TiWMoSi6 in Fmm2 was studied in TM, where its formation energy equals -0.61 eV/atom.

Within LDA, Sc5AgSe8 in F-43m is found to have a formation energy of -1.49 eV/atom.

AgSnSb in F-43m was studied in vdW-DF2, where its formation energy equals 0.11 eV/atom.

Within MACE-MPA-0 (machine-learned potential), SnZn4Se5 in Imm2 is found to have a formation energy of -0.58 eV/atom.

Within PET-OMat-S (machine-learned potential), NbTiGe2 in P2/m is found to have a formation energy of -0.34 eV/atom.

Hg2PI2 in P-1 was studied in rev-vdW-DF2 (remark: doubtful: it includes the strain energy of another functional's geometry), where its formation energy equals -0.30 eV/atom.

Within r²SCAN-L, NbCd3 in Pm-3m is found to have a formation energy of 0.14 eV/atom.

Cd2AlBiO6 in R3 was studied in OFR2 (remark: doubtful: it includes the strain energy of another functional's geometry), where its formation energy equals -1.56 eV/atom.

YHfN in P-6m2 was studied in r²SCAN+SOC, where its formation energy equals -1.15 eV/atom.

ScMo5 in P4/mmm was studied in PET-MAD-S 1.6 (machine-learned potential), where its formation energy equals 0.04 eV/atom.

Within PET-OMAD-S (machine-learned potential), Mg3Zr2TiN6 in C2/m is found to have a formation energy of -1.50 eV/atom.

Within BEEF-vdW, Zr2ZnIn in I4/mmm is found to have a formation energy of -0.25 eV/atom.